With r2SCAN, we obtain for RuIn3 [P42/mnm] a frequency ω of the strongest infrared-active mode of 246 cm^-1, an intensity of the strongest infrared line of 538 km/mol, a sum of IR intensities of 2112 km/mol and a highest polar LO phonon frequency of 266 cm^-1.

Calculations on TiVO4 [Cm, No. 8] with r²SCAN+U and HSE06 yield a frequency ω of the strongest infrared-active mode of 451 cm^-1, an intensity of the strongest infrared line of 2293 km/mol, a sum of IR intensities of 11247 km/mol and a highest polar LO phonon frequency of 934 cm^-1.

With r2SCAN, we obtain for scheelite-type AgIO4 a frequency ω of the strongest infrared-active mode of 779 cm^-1, an intensity of the strongest infrared line of 722 km/mol, a sum of IR intensities of 1728 km/mol and a highest polar LO phonon frequency of 807 cm^-1.

Calculations on Sr2CdAs2 [Cmc2_1, No. 36] with r²SCAN+rVV10 and r²SCAN yield a frequency ω of the strongest infrared-active mode of 146 cm^-1, an intensity of the strongest infrared line of 268 km/mol, a sum of IR intensities of 1186 km/mol and a highest polar LO phonon frequency of 213 cm^-1.

With r²SCAN+rVV10 and r²SCAN, we obtain for SiTe [Cmc2_1, No. 36] a frequency ω of the strongest infrared-active mode of 306 cm^-1, an intensity of the strongest infrared line of 186 km/mol, a sum of IR intensities of 252 km/mol and a highest polar LO phonon frequency of 510 cm^-1.

Calculations on Cd2(OH)3Cl [Pnma] with r2SCAN yield a frequency ω of the strongest infrared-active mode of 3738 cm^-1, an intensity of the strongest infrared line of 483 km/mol, a sum of IR intensities of 3051 km/mol and a highest polar LO phonon frequency of 3765 cm^-1.

Calculations on BaGaAsO [P6_3mc, No. 186] with r2SCAN yield a frequency ω of the strongest infrared-active mode of 296 cm^-1, an intensity of the strongest infrared line of 896 km/mol, a sum of IR intensities of 2174 km/mol and a highest polar LO phonon frequency of 636 cm^-1.

With r²SCAN+rVV10 and r²SCAN, we obtain for beta-CdIn2Se4 [I-4, No. 82] a frequency ω of the strongest infrared-active mode of 198 cm^-1, an intensity of the strongest infrared line of 478 km/mol, a sum of IR intensities of 1164 km/mol and a highest polar LO phonon frequency of 233 cm^-1.

With r²SCAN+rVV10 and r²SCAN, we obtain for MgZnTeSe [R3m, No. 160] a frequency ω of the strongest infrared-active mode of 276 cm^-1, an intensity of the strongest infrared line of 378 km/mol, a sum of IR intensities of 877 km/mol and a highest polar LO phonon frequency of 305 cm^-1.

With r²SCAN+U and HSE06, we obtain for Mg14MnCrO16 [Pmmm, No. 47] a frequency ω of the strongest infrared-active mode of 385 cm^-1, an intensity of the strongest infrared line of 5196 km/mol, a sum of IR intensities of 19477 km/mol and a highest polar LO phonon frequency of 712 cm^-1.

Calculations on K2NiF6 [Fm-3m, No. 225] with r²SCAN+U yield a frequency ω of the strongest infrared-active mode of 655 cm^-1, an intensity of the strongest infrared line of 734 km/mol, a sum of IR intensities of 1053 km/mol and a highest polar LO phonon frequency of 688 cm^-1.

With r2SCAN, we obtain for Sr3P4O13 [P-1, No. 2] a frequency ω of the strongest infrared-active mode of 1083 cm^-1, an intensity of the strongest infrared line of 1702 km/mol, a sum of IR intensities of 12617 km/mol and a highest polar LO phonon frequency of 1280 cm^-1.

Calculations on Ba2SrIn2O6 [I4/mmm, No. 139] with r2SCAN yield a frequency ω of the strongest infrared-active mode of 245 cm^-1, an intensity of the strongest infrared line of 1872 km/mol, a sum of IR intensities of 7107 km/mol and a highest polar LO phonon frequency of 635 cm^-1.

Calculations on In2AlAsSe3 [Cm, No. 8] with r²SCAN+rVV10 and r²SCAN yield a frequency ω of the strongest infrared-active mode of 328 cm^-1, an intensity of the strongest infrared line of 311 km/mol, a sum of IR intensities of 1633 km/mol and a highest polar LO phonon frequency of 429 cm^-1.

Calculations on Ag2Nb4O11 [Cc, No. 9] with r2SCAN yield a frequency ω of the strongest infrared-active mode of 434 cm^-1, an intensity of the strongest infrared line of 2367 km/mol, a sum of IR intensities of 32254 km/mol and a highest polar LO phonon frequency of 884 cm^-1.

With r2SCAN, we obtain for Mg2TiSnO6 [R3] a frequency ω of the strongest infrared-active mode of 424 cm^-1, an intensity of the strongest infrared line of 2164 km/mol, a sum of IR intensities of 10274 km/mol and a highest polar LO phonon frequency of 772 cm^-1.

With r2SCAN, we obtain for Cu2O [Cmcm, No. 63] a frequency ω of the strongest infrared-active mode of 671 cm^-1, an intensity of the strongest infrared line of 205 km/mol, a sum of IR intensities of 542 km/mol and a highest polar LO phonon frequency of 697 cm^-1.

Calculations on In2SnTe4 [I-4, No. 82] with r²SCAN+rVV10 and r²SCAN yield a frequency ω of the strongest infrared-active mode of 165 cm^-1, an intensity of the strongest infrared line of 648 km/mol, a sum of IR intensities of 1756 km/mol and a highest polar LO phonon frequency of 182 cm^-1.

Calculations on Mn3CrO6 [R-3, No. 148] with r²SCAN+U and HSE06 yield a frequency ω of the strongest infrared-active mode of 448 cm^-1, an intensity of the strongest infrared line of 1568 km/mol, a sum of IR intensities of 8131 km/mol and a highest polar LO phonon frequency of 712 cm^-1.

Calculations on BaSrAuAs [F-43m, No. 216] with r²SCAN+rVV10 and r²SCAN yield a frequency ω of the strongest infrared-active mode of 115 cm^-1, an intensity of the strongest infrared line of 1167 km/mol, a sum of IR intensities of 1288 km/mol and a highest polar LO phonon frequency of 156 cm^-1.

Calculations on K2SeO4 [Pnma, No. 62] with r2SCAN yield a frequency ω of the strongest infrared-active mode of 865 cm^-1, an intensity of the strongest infrared line of 434 km/mol, a sum of IR intensities of 2051 km/mol and a highest polar LO phonon frequency of 928 cm^-1.

With r²SCAN+U and HSE06, we obtain for Sr9Ni7O21 [R-3c, No. 167] a frequency ω of the strongest infrared-active mode of 190 cm^-1, an intensity of the strongest infrared line of 3218 km/mol, a sum of IR intensities of 20521 km/mol and a highest polar LO phonon frequency of 693 cm^-1.

Calculations on Sr2Mn(OH)6 [P2_1/c, No. 14] with r²SCAN+U and HSE06 yield a frequency ω of the strongest infrared-active mode of 3723 cm^-1, an intensity of the strongest infrared line of 652 km/mol, a sum of IR intensities of 7214 km/mol and a highest polar LO phonon frequency of 3734 cm^-1.

With r2SCAN, we obtain for KVOF4 [P2_1/c, No. 14] a frequency ω of the strongest infrared-active mode of 599 cm^-1, an intensity of the strongest infrared line of 401 km/mol, a sum of IR intensities of 2045 km/mol and a highest polar LO phonon frequency of 1100 cm^-1.

Calculations on HfSnO4 [Cmmm, No. 65] with r2SCAN yield a frequency ω of the strongest infrared-active mode of 348 cm^-1, an intensity of the strongest infrared line of 1997 km/mol, a sum of IR intensities of 5901 km/mol and a highest polar LO phonon frequency of 740 cm^-1.

Calculations on Sr3Cu2O4F2 [I4/mmm, No. 139] with r²SCAN and HSE06 yield a frequency ω of the strongest infrared-active mode of 574 cm^-1, an intensity of the strongest infrared line of 2146 km/mol, a sum of IR intensities of 5223 km/mol and a highest polar LO phonon frequency of 664 cm^-1.

Calculations on C3H5LiO2 [P2_1/c, No. 14] with r²SCAN+rVV10 and r²SCAN yield a frequency ω of the strongest infrared-active mode of 1594 cm^-1, an intensity of the strongest infrared line of 622 km/mol, a sum of IR intensities of 2435 km/mol and a highest polar LO phonon frequency of 3112 cm^-1.

Calculations on ZrCuSiAs-type LaMnAsO [P4/nmm, No. 129] with r²SCAN and HSE06 yield a frequency ω of the strongest infrared-active mode of 298 cm^-1, an intensity of the strongest infrared line of 1423 km/mol, a sum of IR intensities of 2821 km/mol and a highest polar LO phonon frequency of 531 cm^-1.

Calculations on Cu2C5NH4SBr [Pc, No. 7] with r2SCAN yield a frequency ω of the strongest infrared-active mode of 1610 cm^-1, an intensity of the strongest infrared line of 491 km/mol, a sum of IR intensities of 1324 km/mol and a highest polar LO phonon frequency of 3186 cm^-1.

With r2SCAN, we obtain for CaMgSe2 [R-3m, No. 166] a frequency ω of the strongest infrared-active mode of 183 cm^-1, an intensity of the strongest infrared line of 1005 km/mol, a sum of IR intensities of 1522 km/mol and a highest polar LO phonon frequency of 303 cm^-1.

With r2SCAN, we obtain for Ga4B6O15 [R3, No. 146] a frequency ω of the strongest infrared-active mode of 1231 cm^-1, an intensity of the strongest infrared line of 4193 km/mol, a sum of IR intensities of 22224 km/mol and a highest polar LO phonon frequency of 1462 cm^-1.

Calculations on Y2MgRhO6 [P21/c] with PBEsol+U yield a frequency ω of the strongest infrared-active mode of 566 cm^-1, an intensity of the strongest infrared line of 1042 km/mol, a sum of IR intensities of 8614 km/mol and a highest polar LO phonon frequency of 663 cm^-1.